Calculated properties

[HSE06] layered perovskite Ca2Nb2O7(10-1) slab (P2_1), top layer O, then O and Ca, from the bulk band edges: electron affinity χ = 3.1 eV
[HSE06] Sr6Te3SeS2(10-1) slab (C2/m), top layer Sr6Te3SeS2, then Sr6Te3SeS2, from the bulk band edges: electron affinity χ = 2.2 eV
[HSE06] Ag2ZnSiTe4(112) slab (I-4), top layer Te, then 2 Te, from the bulk band edges: electron affinity χ = 4.2 eV
[HSE06] LaAg(SeO4)2(001) slab (P-1), top layer O, then O and O, from the bulk band edges: electron affinity χ = 4.0 eV
[HSE06] barium magnesium selenide (BaMg2Se3) (Immm), (001) surface plane, top layer BaSe, then Mg, from the bulk band edges: electron affinity χ = 2.2 eV
[HSE06] NH4Sn(SO4)F(001) slab (P2_1/c), top layer HO (out of HO2), then O, NS (out of NHS), H (out of NHS), O, 2 H, F, O (out of HO2), Sn, Sn, HO2, F, O, 2 H, O, NHS, NHS, O, 2 H, O, F, HO2 and Sn, from the bulk band edges: electron affinity χ = 2.5 eV
[r²SCAN+rVV10] Ga4GeSb2Te(001) slab (I-42m), top layer a half layer of Ga, then GeTe, from the bulk band edges: electron affinity χ = 4.0 eV
[HSE06] magnesium cadmium telluride (Mg3CdTe4) (P-4m2), (100) surface plane, top layer MgCdTe2, then Mg2Te2, from the bulk band edges: electron affinity χ = 3.5 eV
[r²SCAN+rVV10] magnesium bismuth antimonide (Mg3BiSb) (P3m1), (01-11) surface plane, top layer Bi, then Mg, from the bulk band edges: electron affinity χ = 4.3 eV
[HSE06] magnesium mercury zinc selenide (Mg2HgZnSe4) (I-42m), (110) surface plane, top layer HgZnSe2, then Se, from the bulk band edges: electron affinity χ = 4.5 eV
[r²SCAN+rVV10] TbH2Br (R-3m), (0001) surface, ending in Br over Tb, from the bulk band edges (remark: 4f levels left out): electron affinity χ = 3.4 eV
[r2SCAN] α-SnWO4(110) slab, top layer O, then O, O, W and O, from the bulk band edges: electron affinity χ = 4.4 eV